Simulation summary

crystal & space group & case & theory & remark & substitution energy [eV] \\
\hline
pilsenite (Bi4Te3) & R-3m & Y substituting for Bi (6-fold site), 1 in 16 & vdW-DF-cx & doubtful: it includes the strain energy of another functional's geometry & -2.66 \\
monoclinic AgTl$_{3}$Te$_{2}$ (silver thallium telluride) & P2$_{1}$/c, no. 14 & cadmium replacing thallium (CdTl) (12-fold site), 1 in 12 & DFT-PBEsol & - & 0.70 \\
monoclinic PdGeS$_{3}$ & C2/m, no. 12 & silicon replacing germanium (SiGe), 1 in 6 & SevenNet-0 (machine-learned potential) & doubtful: it includes the strain energy of another functional's geometry & -0.92 \\
rhombohedral La-Ag-Al compound La$_{3}$Ag$_{2}$Al$_{7}$ & R$\bar{3}$m, no. 166 & copper replacing silver (CuAg), 1 in 8 & DFT (r2SCAN) & - & 0.00 \\
Ti6Ge2Si & P31m & As substituting for Si, 1 in 6 & DFT-PBEsol & - & -0.62 \\
A15 V3Ge & Pm-3n & As substituting for Ge, 1 in 8 & BEEF-vdW & - & -0.47 \\
monoclinic Ta$_{3}$RuSe$_{8}$ (tantalum ruthenium selenide) & Cm, no. 8 & antimony replacing selenium (SbSe) (site 3 of 4), 1 in 16 & PET-OMat-S (machine-learned potential) & doubtful: it includes the strain energy of another functional's geometry & 2.09 \\
monoclinic Mg$_{2}$Cd$_{3}$STe$_{4}$ & Cm, no. 8 & antimony replacing magnesium (SbMg), 1 in 6 & hybrid DFT (HSE06) & doubtful: it includes the strain energy of another functional's geometry & 3.58 \\